Calculated properties

Formula	Space group	Case	Functional	Remark	Result
monoclinic Ba3Sc2Bi4	C2/m	(010) slab, film 9.9 angstroms in thickness	HISS	-	calculated lowest direct band-gap energy E_dir 0.685 eV
cubic K2Pt	Fm-3m	(110) slab, film 10.6 angstroms in thickness	HSE06	-	mean nearest-neighbour distance 3.232 Å; extent of the slab's atomic coordinates along the surface normal 8.018 Å; separation of the closest pair of atoms 3.216 Å
trigonal MnCu3Al6	P3m1	(11-20) slab, film 4.1 angstroms in thickness	PBEsol+DMFT	-	maximum long-time d-shell magnetic moment in the paramagnetic phase 3.525 Bohr magnetons; max. instantaneous d moment 3.649 Bohr magnetons
V8Au	I4/mmm	(100) surface, 8.9 Å film	r2SCAN	doubtful	total magnetic moment per atom 0.5 Bohr magnetons per atom
orthorhombic MnCo3Pt7Ni5	Imm2	-	MACE-MPA-0 (machine-learned potential)	-	bulk modulus 215 GPa
WAl5	P6322	Bi substituting for Al (site 3 of 3), 1 in 30	PET-OMat-S (machine-learned potential)	-	substitution energy 2.9 eV
Nb5Ga2Sb	I4/mcm	neutral Nb interstitial, 32-atom cell	PBEsol	-	electronic density of states near the Fermi level (within about 0.4 eV) 0.497 states/eV per atom
Au4AgSn	-	(010) thin film, thickness t ≈ 13 Å (ordered-cell indices), Pd substitution at the outermost Au sites	PBEsol	-	electronic density of states near the Fermi level (within about 0.2 eV) 0.366 states/eV per atom
Zr2TaSnSe8	-	neutral Ta_Zr center (site 1 of 2) in a sheet, 36-atom simulation cell	r2SCAN	-	thickness between the outermost atoms 3.277 Å; average nearest-neighbor outward relaxation at the defect site -0.098 Å; greatest distance moved by any host atom 0.144 Å
monoclinic Ni3CoPt2	Pm	-	PET-OMat-S (machine-learned potential)	-	formation energy per atom -0.1 eV per atom
Sc3BiTe2	I4/mmm	(110) surface, 11.7 Å film	r2SCAN+SOC	-	WF 3.5 eV
triclinic Zn6S3SeTe2	P1	As_S center (site 1 of 3), 1 out of 6	r2SCAN	doubtful	substitution energy 2.1 eV
tetragonal Ba5Zn4Ga	P4/mmm	(110) slab, film 5.6 angstroms in thickness	HSE12s	-	calculated band-gap energy 0.0 eV
tetragonal Ta2Si	I4/mcm	Sn_Si center, 1 out of 8	optB88-vdW	-	electronic density of states near the Fermi level (within about 0.4 eV) 0.621 states/eV per atom
monoclinic In3Al2NP4	Cm	(010) slab, film 7.8 angstroms in thickness	HSE12+SOC	-	EA 3.6 eV
tetragonal ScZr4TiSi4	P4/m	Ge_Si center, 1 out of 16	vdW-DF2	-	electronic density of states near the Fermi level (within about 0.4 eV) 0.845 states/eV per atom
orthorhombic IrRh2Co4	Imm2	-	r2SCAN	-	electronic density of states near the Fermi level (within about 0.4 eV) 1.040 states/eV per atom; spin polarization ratio near the Fermi energy -36.26 %; highest spin moment of any atom 2.129 Bohr magnetons
rhombohedral Y3GaN	R-3m	-	HSE06	-	electronic density of states near the Fermi level (within about 0.4 eV) 0.328 states/eV per atom
tetragonal Hf4CoP	P4/mcc	(101) slab, film 4.0 angstroms in thickness	PBEsol	-	surface energy σ 2.0 J m-2
tetragonal Nb2WGe2	P4/mbm	-	HISS+SOC	-	electronic density of states near the Fermi level (within about 0.4 eV) 0.436 states/eV per atom
triclinic MgB4	P1	-	r2SCAN	-	cell length a 7.021 Å; lattice constant b 7.019 Å; lattice parameter c 8.594 Å
monoclinic Sr2Y2O5	C2/m	-	r2SCAN	-	G_VRH 53.91 GPa; VRH-averaged elastic modulus E 140.2 GPa; Poisson's ratio (Hill) 0.300; polycrystalline longitudinal elastic wave velocity vl 6.167 km/s; transverse wave speed cT in a polycrystalline solid 3.295 km/s; Debye temperature derived from elastic moduli 434.0 K
monoclinic Pt4S3Se3Te2	Cm	2D form, layer number N = 1	HSE06+D3(BJ)	-	calculated lowest direct band-gap energy E_dir 0.838 eV
Hf2TeS3Cl4	Cm	-	LDA	doubtful	electron band mass 0.94 m₀
tetragonal YCoRuGe2	I-4m2	As_Ge center, 10% As substitution	r2SCAN+SOC	-	electronic density of states near the Fermi level (within about 0.4 eV) 0.434 states/eV per atom
tetragonal Ge2Si5	I-4m2	neutral Ge_i center, 70-atom simulation cell	HSE06	-	calculated widest band gap in the vicinity of the Fermi level 0.876 eV; calculated E_gap (HOMO-LUMO) 0.000 eV
tetragonal FeNi14Si	P4/mmm	neutral v_Ni center (site 3 of 5), 32-atom simulation cell	PBEsol+DMFT	-	maximum long-time d-shell magnetic moment in the paramagnetic phase 2.488 Bohr magnetons; max. instantaneous d moment 2.727 Bohr magnetons
SnGeSb4Te8	Pm	-	LDA	doubtful: it includes the strain energy of another functional's geometry	formation energy per atom -0.1 eV per atom
tetragonal Cu2ZnI4	I-42m	(101) slab, film 21.3 angstroms in thickness	PBEsol	-	surface energy σ 0.1 J m-2
ZnFePO5	P-1	Sb substituting for P, 1 in 4	PBEsol+DMFT	-	maximum long-time d-shell magnetic moment in the paramagnetic phase 4.684 Bohr magnetons; max. instantaneous d moment 4.714 Bohr magnetons
monoclinic W2O3I4	C2/m	-	rVV10	-	bulk modulus 49 GPa
monoclinic TaW3SSe7	Cm	neutral v_Se center (site 2 of 7), 24-atom simulation cell	r2SCAN	doubtful: the average over energy may be far from the value at the Fermi level itself, and can even change the other way	electronic density of states near the Fermi level (within about 0.4 eV) 0.120 states/eV per atom